Ba2SrMgO (space group P4/mmm), yttrium on the barium site, substituted fraction x = 1/12 | MS-PBEl | density of states within about 0.4 eV of the Fermi level 0.729 states/eV per atom
Ba2Zn3TlSn4 (space group P-4m2) | PBEsol (remark: doubtful) | density of states within about 0.4 eV of the Fermi level 0.271 states/eV per atom
GaAl2C (space group P6_3/mmc), silicon on the gallium site, doped with 25% silicon | HSE06 | density of states within about 0.4 eV of the Fermi level 0.155 states/eV per atom
B2 NiMn (space group Pm-3m), Li substituting for Mn, 1 in 16 | r2SCAN+rVV10 | density of states within about 0.4 eV of the Fermi level 0.436 states/eV per atom | spin polarisation near the Fermi level -28.57 % | net spin moment of the cell 71.62 μB | largest spin moment on one atom 3.814 μB
ordered In0.75Al0.25As (space group R-3m), neutral missing arsenic atom (next to 3 Al and 3 In), 32-site supercell | PBEsol (remark: doubtful) | density of states within about 0.4 eV of the Fermi level 0.406 states/eV per atom
Y5P4Sb (space group R-3m), Si substituting for P (site 1 of 2), 1 in 12 | PBEsol | density of states within about 0.4 eV of the Fermi level 0.236 states/eV per atom
IrNi3Ge2 (space group Pmc2_1), neutral missing germanium atom (next to 4 Ir and 5 Ni), 24-site supercell | optB88-vdW | density of states within about 0.4 eV of the Fermi level 0.702 states/eV per atom
MoVSe4 (space group Pmma), Cl substituting for Se (next to 1 Mo and 2 V), 12.5% Cl | r2SCAN+rVV10 | density of states within about 0.4 eV of the Fermi level 0.261 states/eV per atom | spin polarisation near the Fermi level -14.26 % | net spin moment of the cell 0.776 μB | largest spin moment on one atom 0.808 μB
WPt9In2 (space group P4/mmm), neutral In vacancy, 24-atom cell | HISS | density of states within about 0.4 eV of the Fermi level 0.439 states/eV per atom
MgPd2Cu (space group I4/mmm), platinum on the palladium site (site 1 of 2), substituted fraction x = 1/16 | r2SCAN | density of states within about 0.4 eV of the Fermi level 0.230 states/eV per atom
BaAuSbSe3 (space group P2_1/m), phosphorus on the antimony site, substituted fraction x = 1/4 | rMS-RPBEl | density of states within about 0.4 eV of the Fermi level 0.106 states/eV per atom
Mn23C6 (space group Fm-3m), oxygen on the carbon site, substituted fraction x = 1/6 | PBEsol (remark: doubtful) | density of states within about 0.4 eV of the Fermi level 1.143 states/eV per atom | spin polarisation near the Fermi level 8.17 % | net spin moment of the cell 12.35 μB | largest spin moment on one atom 1.813 μB
MgTiZn6 (space group P4/mmm) | r2SCAN | density of states within about 0.4 eV of the Fermi level 0.517 states/eV per atom
Ru17PtRh6 (space group C2) | r2SCAN | density of states within about 0.4 eV of the Fermi level 0.928 states/eV per atom
BaCuSn (space group P6_3/mmc), neutral interstitial tin, 24-site supercell | optPBE-vdW (remark: doubtful: a label or description may not fit the structure that was computed) | density of states within about 0.4 eV of the Fermi level 0.571 states/eV per atom
ScHfPt6 (space group P4/mmm), neutral missing platinum atom (next to 2 Hf, 8 Pt and 2 Sc), 32-site supercell | SOGGA | density of states within about 0.4 eV of the Fermi level 0.416 states/eV per atom